DFT results

a-In–Ga–Zn–O with cation ratio In:Ga:Zn = 3:1:1, In atom (with a share of the trapped electrons; neighbours O at 2.23, 2.25, 2.28, 2.28 and 2.39 Å; nearest metal Ga at 2.65 Å; 2.62 Å from the defect) at interstitial H (charge -1; as a hydroxyl; nearest metals Ga at 2.4 Å, In at 2.5 Å, In at 2.6 Å, Ga at 2.9 Å and In at 3.1 Å) by r²SCAN ΔSCF (remark: not checked against measurements; a learned potential made the glass; it may ionize in a larger cell; metals trap two of the electrons, and in HSE06 such forms are almost never as stable as charge +1; includes a lasting rearrangement of the glass; without the cell's charged background, about 0.2 eV higher per unit of positive charge) -> In 3d BE shift vs. mean In BE of the defect-free film -0.42 eV